{"formula": "gas-phase dissociative electron attachment e⁻ + Nb(tBu)F4 → Nb(tBu)F3 + F⁻", "xc": "ωB97M-V//ωB97X-D3(BJ)", "remark": "not checked against measurements", "thermochemical threshold at 0 K [eV]": 1.95}
{"formula": "the gas-phase dissociative electron attachment e⁻ + MgCl(OSiMe3) → MgCl + OSiMe3⁻", "xc": "CCSD(T)//ωB97X-D3(BJ)", "remark": "not checked against measurements", "thermochemical threshold at 0 K [eV]": 2.06}
{"formula": "gas-phase dissociative electron attachment e⁻ + InMe2(OAc) → InMe2 + OAc⁻", "xc": "CCSD(T)//ωB97X-D3(BJ)", "remark": "not checked against measurements", "thermochemical threshold at 0 K [eV]": 1.46}
{"formula": "gas-phase dissociative ionization e⁻ + IrCp(OH2) → IrCp + H2O⁺ + 2 e⁻", "xc": "CCSD(T)//ωB97X-D3(BJ)", "remark": "not checked against measurements; a ground state's spin is unsure", "thermochemical threshold at 0 K [eV]": 13.46}
{"formula": "gas-phase ion-pair formation e⁻ + HfCl2(NMe2)2 → HfCl2(NMe2)⁻ + NMe2⁺ (rearranged) + e⁻", "xc": "ωB97M-V//ωB97X-D3(BJ)", "remark": "not checked against measurements", "thermochemical threshold at 0 K [eV]": 9.06}
{"formula": "gas-phase dissociative ionization e⁻ + Co(CO)(NO)(py) → Co(CO)(py)⁺ + NO + 2 e⁻", "case": "py: pyridine", "xc": "r²SCAN-D4//ωB97X-D3(BJ)", "remark": "not checked against measurements; the double hybrid and the other functionals disagree", "thermochemical threshold at 0 K [eV]": 8.16}
{"formula": "gas-phase dissociative ionization e⁻ + S(NHMe)(NEtMe) → S(NEtMe)⁺ + NHMe + 2 e⁻", "xc": "r²SCAN-D4//ωB97X-D3(BJ)", "remark": "not checked against measurements", "thermochemical threshold at 0 K [eV]": 9.61}
{"formula": "gas-phase dissociative ionization e⁻ + Mg(NHMe)(NEtMe) → Mg(NHMe) + NEtMe⁺ (rearranged) + 2 e⁻", "xc": "ωB97M-V//ωB97X-D3(BJ)", "remark": "not checked against measurements", "thermochemical threshold at 0 K [eV]": 8.19}
{"formula": "gas-phase dissociative ionization e⁻ + Pd(NH2)(acac) → Pd(acac)⁺ + NH2 + 2 e⁻", "case": "acac: acetylacetonato", "xc": "PBE0-D3(BJ)//ωB97X-D3(BJ)", "remark": "not checked against measurements", "thermochemical threshold at 0 K [eV]": 9.61}
{"formula": "gas-phase dissociative ionization e⁻ + InCl2(hfac) → InCl(hfac) + Cl⁺ + 2 e⁻", "case": "hfac: hexafluoroacetylacetonato", "xc": "ωB97M-V//ωB97X-D3(BJ)", "remark": "not checked against measurements", "thermochemical threshold at 0 K [eV]": 16.87}
{"formula": "gas-phase ion-pair formation e⁻ + WCl5(NHtBu) → WCl4(NHtBu)⁺ + Cl⁻ + e⁻", "xc": "ωB97M-V//ωB97X-D3(BJ)", "remark": "not checked against measurements", "thermochemical threshold at 0 K [eV]": 6.25}
{"formula": "the gas-phase dissociative electron attachment e⁻ + FeCpH(CO) → FeH(CO) + Cp⁻", "xc": "CCSD(T)//ωB97X-D3(BJ)", "remark": "not checked against measurements; some of this molecule's thresholds have a large triples correction", "thermochemical threshold at 0 K [eV]": 1.73}
{"formula": "gas-phase ion-pair formation e⁻ + ScEt2(NH2) → ScEt2⁺ (rearranged) + NH2⁻ + e⁻", "xc": "CCSD(T)//ωB97X-D3(BJ)", "remark": "not checked against measurements", "thermochemical threshold at 0 K [eV]": 9.13}
{"formula": "the gas-phase ion-pair formation e⁻ + PCl2(SMe) → PCl2⁻ + SMe⁺ (rearranged) + e⁻", "xc": "CCSD(T)//ωB97X-D3(BJ)", "remark": "not checked against measurements", "thermochemical threshold at 0 K [eV]": 8.90}
{"formula": "gas-phase dissociative electron attachment e⁻ + WCl5(OSiMe3) → WCl5 + OSiMe3⁻", "xc": "B2GP-PLYP-D3(BJ)//ωB97X-D3(BJ)", "remark": "not checked against measurements", "thermochemical threshold at 0 K [eV]": 0.95}
{"formula": "the gas-phase ion-pair formation e⁻ + HfI(NMe2)3 → HfI(NMe2)2⁻ + NMe2⁺ (rearranged) + e⁻", "xc": "B2GP-PLYP-D3(BJ)//ωB97X-D3(BJ)", "remark": "not checked against measurements", "thermochemical threshold at 0 K [eV]": 9.58}
{"formula": "the gas-phase dissociative ionization e⁻ + SbH(NEtMe)2 → SbH(NEtMe)⁺ + NEtMe + 2 e⁻", "xc": "ωB97M-V//ωB97X-D3(BJ)", "remark": "not checked against measurements", "thermochemical threshold at 0 K [eV]": 8.80}
{"formula": "electron-impact dissociative ionization of gaseous Sc(tBu)Cl2 to ScCl2⁺ and neutral tBu, with 2 electrons leaving", "xc": "B2GP-PLYP-D3(BJ)//ωB97X-D3(BJ)", "remark": "not checked against measurements", "thermochemical threshold at 0 K [eV]": 9.81}
{"formula": "the gas-phase dissociative ionization e⁻ + Y(NMe2)3 → Y(NMe2)2⁺ + NMe2 + 2 e⁻", "xc": "ωB97M-V//ωB97X-D3(BJ)", "remark": "not checked against measurements", "thermochemical threshold at 0 K [eV]": 8.69}
{"formula": "gas-phase EI fragmentation e⁻ + GaH2{N(SiMe3)2} → GaH2⁺ + •N(SiMe3)2 + 2 e⁻", "case": "hmds: bis(trimethylsilyl)amido", "xc": "ωB97M-V//ωB97X-D3(BJ)", "remark": "not checked against measurements", "thermochemical threshold at 0 K [eV]": 11.06}
{"formula": "gas-phase dissociative electron attachment e⁻ + La(vinyl)3 → La(vinyl)2⁻ + C2H3", "xc": "CCSD(T)//ωB97X-D3(BJ)", "remark": "not checked against measurements; spin-contaminated", "thermochemical threshold at 0 K [eV]": 2.57}
{"formula": "gas-phase dissociative ionization e⁻ + Pt(vtms)(CO)2 → Pt(CO)2⁺ + SiMe3(vinyl) + 2 e⁻", "case": "vtms: vinyltrimethylsilane", "xc": "r²SCAN-D4//ωB97X-D3(BJ)", "remark": "not checked against measurements", "thermochemical threshold at 0 K [eV]": 10.73}
{"formula": "gas-phase ion-pair formation e⁻ + SeH(hmds) → Se(hmds)⁺ + H⁻ + e⁻", "case": "hmds: bis(trimethylsilyl)amido", "xc": "ωB97M-V//ωB97X-D3(BJ)", "remark": "not checked against measurements; a ground state's spin is unsure", "thermochemical threshold at 0 K [eV]": 9.46}
{"formula": "gas-phase dissociative electron attachment e⁻ + Zr(NH2)3(NMe2) → Zr(NH2)2(NMe2)⁻ + NH2", "xc": "CCSD(T)//ωB97X-D3(BJ)", "remark": "not checked against measurements", "thermochemical threshold at 0 K [eV]": 3.93}
{"formula": "gas-phase ion-pair formation e⁻ + HfCpBr2 → HfBr2⁺ + Cp⁻ + e⁻", "xc": "CCSD(T)//ωB97X-D3(BJ)", "remark": "not checked against measurements", "thermochemical threshold at 0 K [eV]": 10.39}
{"formula": "gas-phase ion-pair formation e⁻ + LaCl2(NHtBu) → LaCl(NHtBu)⁺ + Cl⁻ + e⁻", "xc": "CCSD(T)//ωB97X-D3(BJ)", "remark": "not checked against measurements", "thermochemical threshold at 0 K [eV]": 6.86}
{"formula": "gas-phase ion-pair formation e⁻ + Co(CO)2(NO)(SMe2) → Co(CO)2(NO)⁻ + Me2S⁺ + e⁻", "xc": "ωB97M-V//ωB97X-D3(BJ)", "remark": "not checked against measurements; spin-contaminated", "thermochemical threshold at 0 K [eV]": 8.07}
{"formula": "gas-phase dissociative ionization e⁻ + TeMe(OtBu) → TeMe + OtBu⁺ (rearranged) + 2 e⁻", "xc": "r²SCAN-D4//ωB97X-D3(BJ)", "remark": "not checked against measurements", "thermochemical threshold at 0 K [eV]": 7.96}
{"formula": "gas-phase dissociative ionization e⁻ + MgCl(NHtBu) → MgCl + NHtBu⁺ (rearranged) + 2 e⁻", "xc": "CCSD(T)//ωB97X-D3(BJ)", "remark": "not checked against measurements", "thermochemical threshold at 0 K [eV]": 8.43}
{"formula": "the gas-phase dissociative ionization e⁻ + Cr(C2H4)(CO)4 → Cr(C2H4)(CO)3 + CO⁺ + 2 e⁻", "xc": "PBE0-D3(BJ)//ωB97X-D3(BJ)", "remark": "not checked against measurements", "thermochemical threshold at 0 K [eV]": 15.79}
{"formula": "gas-phase ion-pair formation e⁻ + Mo(NtBu)(NMe2) → Mo(NtBu)⁻ + NMe2⁺ (rearranged) + e⁻", "xc": "ωB97M-V//ωB97X-D3(BJ)", "remark": "not checked against measurements; far from the other functionals", "thermochemical threshold at 0 K [eV]": 8.41}
{"formula": "gas-phase ion-pair formation e⁻ + Ru(NH2)(hfac)(CO)2 → Ru(NH2)(CO)2⁺ + hfac⁻ + e⁻", "case": "hfac: hexafluoroacetylacetonato", "xc": "B2GP-PLYP-D3(BJ)//ωB97X-D3(BJ)", "remark": "not checked against measurements; a ground state's spin is unsure", "thermochemical threshold at 0 K [eV]": 7.71}